Calculated properties

monoclinic NaOH (space group P21/m), +3% uniaxial strain along [010], other dimensions held / r²SCAN / calculated band-gap energy 3.7 eV
SiGe (space group R-3m, rhombohedral) / PBE+SOC / calculated band-gap energy 0.3 eV [measured: Si0.5Ge0.5 (alloy, amorphous): optical gap = 1.43 eV (film, hydrogenated a-Si,Ge:H, about 50 at.% Ge, magnetron sputtered, Tauc plot)]
CrCoBr4 (space group Cmmm, orthorhombic) / RPBE / calculated band-gap energy 0.0 eV
bismuth oxyfluoride (BiOF) (space group R-3m, rhombohedral), (0001)-plane biaxial strain: -3.6%, cell clamped out of plane / HSE06@PBE / calculated band-gap energy 3.9 eV [measured: unstrained BiOF (P4/nmm): band gap = 3.4 eV]
Ga4PAsSb2 (space group Pm, monoclinic) / GGA-PBE / calculated band-gap energy 0.0 eV
InScNP (space group P3m1, trigonal), biaxial ε∥ = +1.5%, (0001) plane / GW (G₀W₀@PBE) / calculated band-gap energy 1.9 eV
L10 NiFe (space group P4/mmm), +1.5% biaxial strain in the (001) plane, other dimensions held / AM05 / calculated band-gap energy 0.0 eV
LaLuAl2O6 (space group R32, rhombohedral), biaxial ε∥ = +1.2%, (0001) plane / GGA-PBEsol / calculated band-gap energy 4.7 eV
Sc2Sb2Se3Te3 (space group Cm, monoclinic), P = 4.5 GPa / PBE+D3(BJ) / calculated band-gap energy 0.3 eV
cubic perovskite GeTiO3 / GW (G₀W₀@PBE) / calculated band-gap energy 3.2 eV
chalcopyrite copper gallium diselenide (space group I-42d, tetragonal) / HSE / calculated band-gap energy 1.1 eV [measured: band gap = 1.63 eV (chalcopyrite, 298 K, one of two listed values)]
Zr2Nb6C3N5 (space group P3m1, trigonal), (0001)-plane biaxial strain: +3%, cell clamped out of plane / GGA-PBE / calculated band-gap energy 0.0 eV
tungsten trioxide (WO3) (space group Pm-3m, cubic) / BLYP / calculated band-gap energy 0.4 eV [measured: WO3 (γ, monoclinic I): band gap = 2.6 eV (298 K)]
ScInAlN3 (space group I4mm, tetragonal), biaxial ε∥ = +1.5%, (001) plane / HSE / calculated band-gap energy 2.1 eV
Zr3WRu2Si3 (space group Amm2, orthorhombic), (100)-plane biaxial strain: +1.5%, cell clamped out of plane / GGA-PBEsol / calculated band-gap energy 0.0 eV
6H-SiC (space group P63mc), +2.4% biaxial strain in the (11-20) plane / DFT-LDA / calculated band-gap energy 1.7 eV [measured: unstrained SiC (6H, P63mc): band gap = 3.03 eV (300 K)]